Calculated properties

OFR2 predicts that cubic MgScCu2 [Fm-3m, cubic] (-1% biaxial strain in the (111) plane) has a density of states within about 0.2 eV of the Fermi level of 0.641 states/eV per atom, a mean Fermi velocity of 5.177 10⁵ m/s, an energy relative to the unstrained cell of 2.346 meV/atom and a mean in-plane stress, positive in tension of -1.961 GPa. GGA-PBEsol predicts that cubic TiMo2Cu [F-43m, cubic] has a density of states within about 0.2 eV of the Fermi level of 1.148 states/eV per atom, a mean Fermi velocity of 2.455 10⁵ m/s, a shear modulus (Hill average) of 39.55 GPa, a Young's modulus (Hill average) of 111.5 GPa, an elastic constant C11 of 230.2 GPa and an elastic constant C12 of 194.3 GPa. GGA-PBEsol gives Ti2CSi [Pmn21] (on the lattice of Zr2CSi) a density of states within about 0.2 eV of the Fermi level of 0.624 states/eV per atom. r²SCAN predicts that ZrTi2CuN [P4/mmm] has a density of states within about 0.2 eV of the Fermi level of 0.712 states/eV per atom. LDA gives orthorhombic Li2Ga [Cmcm, orthorhombic] (-1% uniaxial strain along [010]) a density of states within about 0.2 eV of the Fermi level of 0.227 states/eV per atom, an energy relative to the unstrained cell of 0.260 meV/atom and a uniaxial stress, positive in tension of -0.556 GPa. HISS gives tetragonal Ti3NbN4 [I4/mmm, tetragonal] a density of states within about 0.2 eV of the Fermi level of 0.336 states/eV per atom. optPBE-vdW gives orthorhombic TiTa2W3 [Cmm2, orthorhombic] a density of states within about 0.2 eV of the Fermi level of 1.020 states/eV per atom. LDA predicts that trigonal SiWCN [P3m1, trigonal] has a density of states within about 0.2 eV of the Fermi level of 0.668 states/eV per atom and a mean Fermi velocity of 2.679 10⁵ m/s. GGA-PBEsol gives Ti3Ni [Pm-3n] a density of states within about 0.2 eV of the Fermi level of 1.321 states/eV per atom. r2SCAN+rVV10 gives trigonal As5P3 [P3m1, trigonal] (+2% uniaxial strain along [11-20]) a density of states within about 0.2 eV of the Fermi level of 0.129 states/eV per atom. HSE06 gives rhombohedral Mo2VC2 [R-3m, rhombohedral] a density of states within about 0.2 eV of the Fermi level of 0.381 states/eV per atom. SCAN gives hexagonal Sr2ZnCuAs2 [P-6m2, hexagonal] a density of states within about 0.2 eV of the Fermi level of 0.396 states/eV per atom. LDA predicts that tetragonal ScCuAg [I4mm, tetragonal] has a density of states within about 0.2 eV of the Fermi level of 0.384 states/eV per atom and a mean Fermi velocity of 5.069 10⁵ m/s. GGA-PBEsol gives tetragonal BaZn2GeAl [I4mm, tetragonal] (on the lattice of BaZn2GeSi) a density of states within about 0.2 eV of the Fermi level of 0.353 states/eV per atom, a Drude plasma energy (mean over directions) of 4.741 eV, a Drude plasma energy (in the basal plane) of 4.755 eV, a Drude plasma energy (along c) of 4.713 eV, a resistivity times mean free path, ρλ (mean over directions) of 15.75 10⁻¹⁶ Ω m² and a resistivity times mean free path, ρλ (in the basal plane) of 15.82 10⁻¹⁶ Ω m². HSE06 gives WSi [P4/nmm] (+1% uniaxial strain along [100]) a density of states within about 0.2 eV of the Fermi level of 0.198 states/eV per atom, a mean Fermi velocity of 5.004 10⁵ m/s, an energy relative to the unstrained cell of 1.366 meV/atom and a uniaxial stress, positive in tension of 2.975 GPa. HSE06 predicts that trigonal SnPtS2Te2 [P3m1, trigonal] has a density of states within about 0.2 eV of the Fermi level of 0.248 states/eV per atom. HSE06 gives tetragonal YScRuAg [P4mm, tetragonal] a density of states within about 0.2 eV of the Fermi level of 0.423 states/eV per atom and a mean Fermi velocity of 6.010 10⁵ m/s. HSE06 gives orthorhombic Y4AsBiSb2 [Cmmm, orthorhombic] (-1.2% biaxial strain in the (001) plane) a density of states within about 0.2 eV of the Fermi level of 0.096 states/eV per atom, an energy relative to the unstrained cell of 3.465 meV/atom and a mean in-plane stress, positive in tension of -1.609 GPa. rev-vdW-DF2 predicts that In2GaNAs2 [P3m1] has a density of states within about 0.2 eV of the Fermi level of 0.116 states/eV per atom. GGA-PBEsol predicts that cubic Lu3Al [Pm-3m, cubic] has a density of states within about 0.2 eV of the Fermi level of 0.886 states/eV per atom, a mean Fermi velocity of 3.862 10⁵ m/s, a shear modulus (Hill average) of 43.60 GPa, a Young's modulus (Hill average) of 105.2 GPa, an elastic constant C11 of 106.3 GPa and an elastic constant C12 of 36.69 GPa. GGA-PBEsol predicts that cubic ZrAg2In [F-43m, cubic] has a density of states within about 0.2 eV of the Fermi level of 0.482 states/eV per atom, a mean Fermi velocity of 4.677 10⁵ m/s, a shear modulus (Hill average) of 29.04 GPa, a Young's modulus (Hill average) of 80.19 GPa, an elastic constant C11 of 123.8 GPa and an elastic constant C12 of 106.3 GPa. LAK gives CaCu2GaSi [I4mm] a density of states within about 0.2 eV of the Fermi level of 0.387 states/eV per atom. rSCAN predicts that cubic MnPt2Ga [Fm-3m, cubic] has a density of states within about 0.2 eV of the Fermi level of 0.451 states/eV per atom, a mean Fermi velocity of 7.480 10⁵ m/s, a spin polarisation near the Fermi level of -17.85 % and a largest spin moment on one atom of 4.025 μB. GGA-PBEsol gives Cu3Si2 [R-3m] (+3.38% shear strain between [0001] and [1-100]) a density of states within about 0.2 eV of the Fermi level of 0.270 states/eV per atom, an energy relative to the unstrained cell of 2.772 meV/atom and a shear stress of 2.101 GPa.